Calculated properties

triclinic C₁₄H₈Cl₂N₂O₄ (No. 2) / r2SCAN+rVV10 / electron density-of-states effective mass: 13 m_0 / 300 K effective density of conduction-band states NC: 1.2e+21 per cm³ / gap to the next-higher conduction band: 0.05 eV / hole eff. mass: 4.8 m_0 / valence-band density-of-states effective mass: 5.8 m_0 / NV (300 K): 3.5e+20 per cm³